First-principles data

According to PET-OMat-S (machine-learned potential), the Fe3 Mn1 Ni1(11-20) surface (R3m, rhombohedral) (7.3 Å thick layer) has a surface energy per unit area of 2.5 J/m^2.
At the optB88-vdW level, the (101) surface of Nb2MoGa2 (P4/mbm) (10.9 Å film) (remark: doubtful: it includes the strain energy of another functional's geometry) shows a surface energy per unit area of 2.3 J/m^2.
According to HSE06 hybrid DFT, the In3 Rh2 Sc3(10-10) surface (P-62m, hexagonal) (19.2 Å thick layer) (remark: doubtful: it includes the strain energy of another functional's geometry) has a surface energy per unit area of 1.5 J/m^2.
At the DFT-LDA level, the Ni4 P2 Zr1(001) surface (P4_2/mnm, tetragonal) (7.1 Å thick layer) (remark: doubtful: it includes the strain energy of another functional's geometry) shows a surface energy per unit area of 2.5 J/m^2.
According to SCAN+rVV10, the Pb3 Se2 Sn2 Te3(100) surface (C2/m, monoclinic) (12.7 Å thick layer) (remark: doubtful: it includes the strain energy of another functional's geometry) has a surface energy per unit area of 0.5 J/m^2.
According to GGA-PBEsol, the B1 Ga1 Mn1(110) surface (Cmmm, orthorhombic) (11.1 Å thick layer) has a surface energy per unit area of 2.3 J/m^2.
According to MACE-MPA-0 (machine-learned potential), the (11-20) face of tungsten dinitride (WN2) (P6_422, hexagonal) (6.8 Å thick layer) has a surface energy per unit area of 2.2 J/m^2.
At the r2SCAN meta-GGA level, the Gd2S3-type yttrium oxide(001) surface (19.2 Å thick layer) shows a surface energy per unit area of 2.0 J/m^2. Measurements on Y2O3 (cubic, Ia-3) find a mean surface energy of 1.66 J/m² (surface enthalpy).
At the HSE06 hybrid DFT level, the (100) surface of YbNi2Si2 (I4/mmm) (5.8 Å film) (remark: doubtful: it includes the strain energy of another functional's geometry) shows a surface energy per unit area of 1.5 J/m^2.
At the r2SCAN meta-GGA level, the Nb1 Rh1 Zr2(110) surface (P4/mmm, tetragonal) (4.7 Å thick layer) shows a surface energy per unit area of 1.7 J/m^2.
According to DFT-LDA, the Bi4 In5 Sn2(001) surface (P2/m, monoclinic) (11.0 Å thick layer) (remark: doubtful: it includes the strain energy of another functional's geometry) has a surface energy per unit area of 0.4 J/m^2.
According to WC, the Nb2 Si6 Ta1(001) surface (C222, orthorhombic) (19.7 Å thick layer) (remark: doubtful: it includes the strain energy of another functional's geometry) has a surface energy per unit area of 2.5 J/m^2.
According to PET-MAD-S 1.6 (machine-learned potential), the Au1 Cu1 Pt1 Ti1(100) surface (I-4m2, tetragonal) (7.8 Å thick layer) has a surface energy per unit area of 1.9 J/m^2.
According to PET-OMat-S+D3(BJ) (machine-learned potential), the (100) surface of IrAsTe (Pmn21) (17.7 Å film) has a surface energy per unit area of 1.7 J/m^2.
At the GGA-PBEsol level, the Fe6 Ge4 Mg1(0001) surface (R-3m, rhombohedral) (6.5 Å thick layer) shows a surface energy per unit area of 1.6 J/m^2.
At the AM05 level, the matlockite-type BaFI(100) surface (P4/nmm, tetragonal) (6.9 Å thick layer) shows a surface energy per unit area of 0.4 J/m^2.
At the HSE06 hybrid DFT level, the (11-20) surface of LuSF (R-3m) (7.8 Å film) shows a surface energy per unit area of 0.7 J/m^2.
At the GGA-PBEsol level, the (110) surface of WIr2In (P4/mmm) (12.1 Å film) shows a surface energy per unit area of 2.4 J/m^2.
At the PET-MAD-S 1.6 (machine-learned potential) level, the Au1 Hf1 N1 Ti1(001) surface (Cmcm, orthorhombic) (4.3 Å thick layer) shows a surface energy per unit area of 1.8 J/m^2.
At the GGA-PBEsol level, the Ga2 Mn1 Pd1(110) surface (P4/mmm, tetragonal) (7.9 Å thick layer) shows a surface energy per unit area of 1.4 J/m^2.
At the MACE-MPA-0 (machine-learned potential) level, the Ir4 Ru1(110) surface (I4/m, tetragonal) (17.1 Å thick layer) shows a surface energy per unit area of 3.1 J/m^2.
At the HSE12 level, the Ge1 La1 Pd2 Sb1(110) surface (P4/nmm, tetragonal) (4.5 Å thick layer) (remark: doubtful: it includes the strain energy of another functional's geometry) shows a surface energy per unit area of 1.1 J/m^2.
According to HISS+SOC, the Ir1 Si2 Y2(100) surface (P4/mbm, tetragonal) (6.4 Å thick layer) (remark: doubtful: it includes the strain energy of another functional's geometry) has a surface energy per unit area of 1.8 J/m^2.
At the GGA-PBEsol level, the (001) surface of Pd3Ag2S (P4132) (3.6 Å film) shows a surface energy per unit area of 1.2 J/m^2.